formula & case & method & remark & energy of formation [eV] \\
\hline
CoC4N2H4Cl2 & neutral antisite N on the C sublattice (NC) in a sheet, 26-atom cell, from the pure elements & DFT-r2SCAN & doubtful & 1.03 \\